First-principles data

At the DFT (PBEsol) level, Sr2PbGe2 (space group Cmmm) (r2SCAN structure, axes a < c < b) shows a G/A (ballistic) across (001) of 0.320 ×10¹⁵ S/m², a G/A (ballistic) across (100) of 0.328 ×10¹⁵ S/m², a G/A (ballistic) across (010) of 0.273 ×10¹⁵ S/m², a G/A (ballistic) across (110) of 0.336 ×10¹⁵ S/m², a G/A (ballistic) across (101) of 0.372 ×10¹⁵ S/m² and a G/A (ballistic) across (011) of 0.333 ×10¹⁵ S/m².

At the harmonic transition-state theory on optB88-vdW//rev-vdW-DF2 level, the surface reaction Co(cyclo[CCHCHCHCH])(ads) → Co(ads) + cyclo[CCHCHCHCH](ads) on CoAl(110) (Al/Co termination) (remark: the same calculation in rev-vdW-DF2 missed its lab check on barriers; the program warned about an electronic state; the saddle has no imaginary mode on a rigid slab) shows a log10 k_b (s⁻¹ per site, unit coverages) at 300 °C of 11.1.

According to PBE0-D3(BJ)/SMD//B3LYP-D4 with 12 explicit outer waters, the reaction [Fe(H2O)6]³⁺ + C5H5N ⇌ [Fe(C5H5N)(H2O)5]³⁺ + H2O in aqueous solution (ligand, in any protonation state: pyridine) (remark: the same calculation in ωB97M-V/SMD missed its lab check; the method's mean absolute error on like measurements is 2.2 log units) has a log10 of the stability constant at 25 °C of 1.7.

According to ωB97M-V/C-PCM//B3LYP-D4, the aqueous cleavage of the Si-O bond of Si(OSi(OH)3)2(OH)-OSi(OH)3 (a cluster model of SiO2) by OH⁻ (3 further explicit waters, etchant at 1 mol/L, associative path) (remark: this method missed its lab check) has a Gibbs free energy of association of the separated reactants into the reactant complex at 25 °C of -50.0 kJ/mol, a relative Gibbs energy of intermediate 1 (adduct, 25 °C, separated reactants = 0) of 12.6 kJ/mol, a relative free energy at 25 °C of the adduct formed as the second intermediate, with the sum of the isolated reactants set to zero of -9.6 kJ/mol, a Gibbs free energy of TS3 (Si-O bond cleavage) relative to the separated reactants at 25 °C of 9.0 kJ/mol and a Gibbs free energy change from the separated reactants to the product complex at 25 °C of -32.4 kJ/mol.

At the r2SCAN-D4//ωB97X-D3(BJ) level, the gas-phase dissociative electron attachment e⁻ + GeMe3(CH2tBu) → GeMe3 + CH2tBu⁻ (remark: not checked against measurements) shows a thermochemical onset at 0 K of 3.05 eV.

According to r2SCAN + a Boltzmann size-effect model, hexagonal VSi2 ((0001) top surface, current in that plane and perpendicular to [11-20], single crystal with fully diffuse surfaces) (remark: not checked against measurements; its bulk resistivity comes from a calculation that missed its lab check) has an electrical resistivity as a 5 nm thin film at 295 K of 83.0 μΩ-cm, an electrical resistivity as a 10 nm thin film at 295 K of 76.6 μΩ-cm and an electrical resistivity as a 20 nm thin film at 295 K of 73.1 μΩ-cm.

At the r2SCAN molecular dynamics level, the recoil ejection of F from the surface of bare TiN(100) + 5.6 F/nm² (kick along the outward normal to the F atom, which has 1 F-Ti bond to the surface and is outermost, 0.71 nm² cell at 0 K) (remark: not checked against measurements; the fragment may still share charge with the slab where its flight was stopped) shows an estimated outward kinetic energy E_k retained by the fluorine atom after ejection by a recoil of 6.625 eV of 0.31 eV.

According to LAK on r2SCAN geometries, an In atom (neighbours O at 2.09, 2.10, 2.19, 2.22, 2.32 and 2.62 Å; nearest metal Zn at 2.98 Å; 3.04 Å from the defect) at interstitial H (charge +1; as a hydroxyl; nearest metals In at 2.6 Å, In at 2.6 Å, In at 3.0 Å, Ga at 3.2 Å and In at 3.8 Å) in amorphous In-Ga-Zn oxide (In:Ga:Zn = 3:1:1) (remark: such values missed their lab check, which had only other elements; a learned potential made the glass) has an indium-115 quadrupolar coupling C_Q of 293 MHz and an EFG tensor asymmetry of 0.55.

According to r2SCAN ΔSCF on HSE06 geometries, an O atom (bonded to 2 Ge at 1.83 to 1.84 Å and 1 Hf at 2.17 Å; 0.4 Å into the Ge from the interface) in a stack of HfO2-on-germanium system with (001) substrate orientation (remark: atoms' shifts narrowly missed their lab check; one small model of the interface; includes this model's interface dipole) has an O 1s chemical shift from the average binding energy in the bulk-like region of the amorphous HfO2 of 1.12 eV.

At the ωB97M-V/SMD//B3LYP-D4 with no outer waters level, aqueous [WO2(C2HO4)(C2H2O4)(OH)(H2O)] (distorted octahedral, singlet, ligand bound by 2 carboxyl O, protonated at carboxyl O ×3; ligand, in any protonation state: oxalate) shows an ε_HOMO of -10.821 eV, an E_LUMO (possibly a diffuse state) of -0.292 eV, a solvation energy ΔE_solv in implicit solvent of -143.7 kJ/mol and an electric dipole moment of 13.54 D.

According to DFT (r2SCAN), an O atom (bonded to 1 In, 1 Ga and 1 Zn; 3.13 Å from the defect) at an O vacancy (charge +2; the missing O was bonded to 1 In and 3 Zn; nearest metals Zn at 2.1 Å, In at 2.2 Å, Zn at 2.7 Å, Zn at 2.8 Å and Ga at 3.3 Å) in low-density a-InGaZnO4 model with ρ = 5.53 g·cm⁻³ (remark: not checked against measurements; a learned potential made the glass; without the cell's charged background, about 0.2 eV higher per unit of positive charge; with the core hole its sign may differ) has an initial-state O 1s core-level shift (CLS) from the mean O binding energy in the defect-free film of 0.38 eV and an initial-state O 1s core-level shift (CLS) from the same atom's binding energy in the pristine structure of 0.51 eV.

At the r2SCAN+rVV10 level, single Sn atom on unsupported 1H-phase MoS2 monolayer with a pore left by removing one Mo and its full shell of six S (where it lands) shows an electrons lost by Sn according to Bader charge analysis of -0.23 e, a local magnetic moment on the Sn atom from Hirshfeld partitioning of 0.02 μB, a total magnetisation of 2 μB and a shortest tin–molybdenum distance of 3.00 Å.

At the r2SCAN with semicore states level, an O atom (bonded to 3 Zn at 1.90 to 1.98 Å) in amorphous In-Ga-Zn oxide (In:Ga:Zn = 5:1:6) (defect-free, quenched sample 3) (remark: such values missed their lab check; a learned potential made the glass) shows a nuclear quadrupole coupling constant C_Q of ¹⁷O of 2.54 MHz.

According to transition-state theory on ωB97M(2)//ωB97M-V with Lindemann falloff, the gas-phase reaction SiH2Br2 → SiHBr + HBr (remark: the same calculation in ωB97M-V missed its lab check on main-group rates) has a log₁₀ of the unimolecular rate constant k_uni (s⁻¹) at 300 °C in 100 Pa of N2 of -11.8.

At the r2SCAN molecular dynamics level, the recoil ejection of GeH2 from the surface of Si0.5Ge0.5(100)-(2×1), with one H on each dimer atom, then modified (added HF: 3.3 per nm²) (kick along the outward normal to the group GeH2 as a whole, which has 2 Ge-Si bonds to the surface and whose Ge lies 3.16 Å below the highest atom, 1.22 nm² cell at 0 K, one trajectory after a recoil of 6.368 eV) shows an E_kin,⊥(GeH2) at t = 309.34 fs of 0.11 eV, an E_kin,⊥(GeH2) at t = 405.34 fs of 0.10 eV, an E_kin,⊥(GeH2) at t = 510.34 fs of 0.08 eV and an E_kin,⊥(GeH2) at t = 627.34 fs of 0.06 eV.

At the RPBE + transition-state theory with r2SCAN vibrations level, Pd2Si (space group P-62m) (0.2 at.% excess Pd) (remark: the same calculation in r2SCAN missed its lab check on diffusion in compounds; the vibrations may not be converged with the k-points; a lower path may exist; may not be converged with the cell's size; the crystal distorts easily, so it may depend on the cell; may be far off, as the crystal is nearly unstable) shows a lg(D_⊥c/(cm²/s)) for net, non-tracer transport of complete formula units, T = 100 °C of -31.1, a lg(D_⊥c/(cm²/s)) for net, non-tracer transport of complete formula units, T = 300 °C of -21.8 and a lg(D_⊥c/(cm²/s)) for net, non-tracer transport of complete formula units, T = 400 °C of -19.3.

At the r2SCAN+rVV10 level, the reaction Si-O + HF → Si-F + H-O of one molecule with one Si-O bond in densified non-crystalline SiO2 (at one 1.64 Å bond picked for a low product, with the attacked Si bonded to 4 O, and the leaving O to 2 Si at an angle of 123° to the bond, in the product) (remark: the glass is a bond-switching model) shows a Bader charge on Si at the site of attack of 3.27 e, a net atomic charge of the leaving O from Bader analysis of -1.48 e, a Bader charge on the F atom of the molecule of -0.86 e and a Bader charge on the transferred H atom of 0.67 e.

At the r2SCAN+rVV10 level, Hf0.5Zr0.5O2, polar orthorhombic phase (Pca21) ((001) film at -3% biaxial strain, one quasi-random Hf16Zr16O64 cell, lowest unconstrained path found for polarization reversal in 32 formula units) shows an average volume per cation in the transition-state structure of 32.31 Å3 and a calculated band gap (at the transition state) of 4.55 eV.

At the PBEsol ΔSCF on HSE06 geometries level, a Si atom (bonded to 3 O at 1.62 to 1.65 Å and 1 Ge at 2.42 Å; 0.2 Å into the amorphous SiO2 from the interface) in a stack of SiO2 on the (001) surface of relaxed Si0.5Ge0.5 (remark: atoms' shifts narrowly missed their lab check; one small model of the interface; the alloy is an ordered stand-in; the frozen core made Si's shifts 12% too large in test molecules; includes this model's interface dipole) shows a Si 2p core-level shift with respect to the mean binding energy in the Si0.5Ge0.5 interior of 2.45 eV, an initial-state contribution to the Si 2p core-level shift relative to the mean line inside the Si0.5Ge0.5 of 1.31 eV and a Si 2p binding-energy shift due to final-state effects (reference: average line inside the Si0.5Ge0.5) of 1.14 eV.

At the rev-vdW-DF2 level, the reaction Ru(cymene)(chd)* + O* → Ru(cymene)* + cyclo[CH(O)CH2CH2CHCHCH]* on Ru(0001) (chd: 1,3-cyclohexadiene, cymene: p-cymene) (remark: this method puts whole depositions too far uphill) shows a ΔE_rxn (species adsorbed separately) of -1.62 eV.

At the rev-vdW-DF2 level, the reaction Nb(CH3)3Cl2* → Nb(CH3)2Cl2* + CH3* on Si-terminated NbSi2(10-12) (remark: this method puts whole depositions too far uphill; the surface itself rearranges) shows a ΔE_rxn (species adsorbed separately) of -1.55 eV.

According to CCSD(T)//ωB97X-D3(BJ), the gas-phase dissociation SeO2F2 → SeO2F + F (remark: not checked against measurements) has an energy required to break the bond at T = 0 K of 3.51 eV.

At the r2SCAN+rVV10 level, a superlattice of alternating rutile TiO2 and SnO2 layers in the (110) orientation (2 and 1 cation planes in turn, stress-free, space group P2/m) (remark: not checked against measurements; the rutile cell can't hold a distortion that may lower it) shows an ECoN(Sn) of 6, a maximum deviation of tin from its ideal crystallographic position of 0.00 Å and a maximum deviation of oxygen from its ideal crystallographic position of 0.08 Å.

According to r2SCAN+rVV10, a bilayer of WSSe (Se-W-S from the bottom) on WSe2 sliding from AbA BcB to AbA CaC stacking (sites lettered from the bottom, anions in capitals, strained to a common lattice) (remark: not checked against measurements) has a lattice parameter a of 3.268 Å, an in-plane biaxial strain of the WSe2 layer of -1.06 %, a biaxial strain of the WSSe (Se-W-S from the bottom) layer of 0.97 %, a magnitude of the electrostatic potential step across a lone WSSe layer on this lattice of 0.706 V, a shift in the vacuum electrostatic potential step, Δ(V_above − V_below) of 81.8 mV and an out-of-plane 2D switchable polarisation (magnitude of ΔP_z/2) of 0.362 pC/m.

According to r2SCAN-D4//ωB97X-D3(BJ), dissociative electron attachment to gas-phase OsO3F2 yielding OsO2F2⁻ + O (remark: not checked against measurements) has a thermochemical onset at 0 K of 1.19 eV.

At the r2SCAN+rVV10//rev-vdW-DF2 level, the SiH2CH3* → SiHCH3* + H* step on ruthenium/silicon-terminated CsCl-type RuSi(110) (remark: the same calculation in rev-vdW-DF2 missed its lab check) shows a forward activation barrier from the adsorbed reactant of 0.54 eV.

According to ωB97M-V//ωB97X-D3(BJ), the reactant complex of the gas-phase ligand exchange NbI5 + AlH(CH3)2 → NbHI4 + Al(CH3)2I (singlet) (remark: not checked against measurements) has a relative enthalpy at 298 K (vs. separated reactants) of -32.9 kJ/mol.

At the r2SCAN+rVV10//rev-vdW-DF2 level, the reaction acac* → CH3C(O)CHC(CH2)O* + H* on Si-terminated NiSi2(111) (acac: acetylacetonate) (remark: the same calculation in rev-vdW-DF2 missed its lab check) shows a forward activation barrier from the adsorbed reactant of 0.58 eV.

According to detailed balance with unit sticking on RPBE//rev-vdW-DF2, MoOBr4 adsorbed on the Si-terminated Mo3Si(110) surface (remark: the same calculation in rev-vdW-DF2 missed its lab check on binding energies) has a log10 k_des (s⁻¹) at 200 °C of -1.1, a log10 k_des (s⁻¹) at 300 °C of 2.2 and a log10 k_des (s⁻¹) at 400 °C of 4.5.

According to hybrid DFT (HSE06), wurtzite-type AlN with magnesium substituted on 8.33% and germanium on 8.33% of the cation sites (stress-free, one quasi-random Al40Mg4Ge4N48 cell) (remark: not checked against measurements) has a lattice parameter a of 3.126 Å and a c-axis lattice parameter of 5.006 Å.

At the r2SCAN+rVV10 level, a parallel MoS2 bilayer whose stacking order changes from AbA BcB to AbA CaC as one layer slides over the other (under a vertical pressure of 4 GPa, sites lettered from the bottom, anions in capitals) (remark: not checked against measurements) shows an a (fixed at the monolayer value) of 3.171 Å, a shift in the vacuum electrostatic potential step, Δ(V_above − V_below) of 208.8 mV, an out-of-plane 2D switchable polarisation (magnitude of ΔP_z/2) of 0.924 pC/m, a sliding barrier ΔE of 35.89 meV per unit cell, a sliding energy barrier per unit area of 4.121 meV Å⁻² and an interlayer shear strength of 1126 MPa.

According to a collision-limit estimate on r2SCAN-D4//PBE0-D3(BJ), the gas-phase reaction W(CO)5(thf) → W(CO)5 + THF (thf: tetrahydrofuran) (remark: not checked against measurements) has an upper limit of log10 k∞ (k∞ in s⁻¹) at 200 °C of 5.2, an upper limit of log10 k∞ (k∞ in s⁻¹) at 300 °C of 7.5 and an upper limit of log10 k∞ (k∞ in s⁻¹) at 400 °C of 9.2.